When CoRh2Zn (P4/mmm) is calculated with DFT-PBEsol, the density is 10.71 g/cm^3, the average nearest-neighbor distance is 2.553 Å, the lattice parameter along the a axis is 4.229 Å, the lattice constant c is 2.861 Å and the ⟨d$_{NN}$⟩ (Co site, 12-fold coordination) is 2.677 Å. We ran DFT-r2SCAN on SrYAuSTe$_2$ (Cmcm, No. 63) and found that its density is 6.599 g/cm^3, its average nearest-neighbor distance is 2.765 Å, its lattice parameter along the a axis is 4.313 Å, its b lattice parameter is 14.55 Å, its lattice constant c is 10.59 Å and its ⟨d$_{NN}$⟩ (Y site, 10-fold coordination) is 3.188 Å. When monoclinic Ba$_2$BiTaO$_6$ is calculated with DFT-HSE06, the density is 8.055 g/cm^3, the average nearest-neighbor distance is 2.167 Å, the lattice parameter along the a axis is 10.44 Å, the b lattice parameter is 6.037 Å, the lattice constant c is 6.094 Å and the interaxial angle β in the conventional cell is 125.3 °. We ran rVV10 on In2GeF4 (I4/mmm) and found that its density is 5.003 g/cm^3, its average nearest-neighbor distance is 2.424 Å, its lattice parameter along the a axis is 3.969 Å, its lattice constant c is 15.94 Å and its ⟨d$_{NN}$⟩ (Ge site, 8-fold coordination) is 2.411 Å.